Computed values

Task: estimate the PBEsol result for C substituting for N (next to 2 Hf and 4 Ti) in HfTiN2 (space group P4/mmm) (1 in 16).
Answer: ΔE<sub>sub</sub> 1.7 eV

Task: estimate the PBE result for Bi substituting for Si (site 1 of 5) in GeSi5C5Sn (space group P3m1) (1 in 20).
Answer: ΔE<sub>sub</sub> 4.8 eV

Task: estimate the rev-vdW-DF2 result for Ga<sub>Ge</sub> (next to 3 S) in ordered GeS<sub>0.5</sub>Se<sub>0.5</sub> (space group Pmn2<sub>1</sub>) (1 out of 16).
Answer: ΔE<sub>sub</sub> 0.2 eV

Q: What does r²SCAN give for Mg<sub>Sn</sub> in NaCl-type SnSb (1 out of 16)?
A: The ΔE<sub>sub</sub> is -0.4 eV.

Task: estimate the PET-OMat-S (machine-learned potential) result for Mn<sub>Ti</sub> in B1 TiC (1 out of 16).
Answer: ΔE<sub>sub</sub> 2.5 eV

Task: estimate the PBEsol result for Bi<sub>Ti</sub> in HfZrTi<sub>2</sub>N<sub>4</sub> (space group P-1) (1 out of 8).
Answer: ΔE<sub>sub</sub> 8.2 eV

Task: estimate the MACE-MPA-0 (machine-learned potential) result for O<sub>N</sub> (next to 3 Si) in Zr<sub>3</sub>Si<sub>3</sub>N<sub>8</sub> (space group R3) (1 out of 16).
Answer: ΔE<sub>sub</sub> -2.4 eV

Task: estimate the MACE-MPA-0 (machine-learned potential) result for Sn<sub>Ga</sub> in In<sub>2</sub>GaAlO<sub>6</sub> (space group R3) (1 out of 4).
Answer: ΔE<sub>sub</sub> 1.3 eV

Task: estimate the optB88-vdW result for Zr<sub>Ti</sub> in TiSiO<sub>4</sub> (space group C2) (1 out of 6) (remark: doubtful: it includes the strain energy of another functional's geometry).
Answer: ΔE<sub>sub</sub> -0.4 eV

Q: What does PBE give for Zn<sub>In</sub> (site 2 of 2) in Zr<sub>3</sub>Ag<sub>3</sub>In<sub>2</sub> (space group Pmm2) (1 out of 8) (remark: doubtful: it includes the strain energy of another functional's geometry)?
A: The ΔE<sub>sub</sub> is 0.3 eV.

Task: estimate the vdW-DF result for Cu<sub>Au</sub> in Au (1 out of 27) (remark: doubtful: it includes the strain energy of another functional's geometry).
Answer: ΔE<sub>sub</sub> 0.0 eV

Task: estimate the PBE result for In<sub>Ge</sub> (next to 1 Co, 6 Ge and 3 Ru) in RuCoNiGe<sub>6</sub> (space group P3m1) (1 out of 24).
Answer: ΔE<sub>sub</sub> -0.1 eV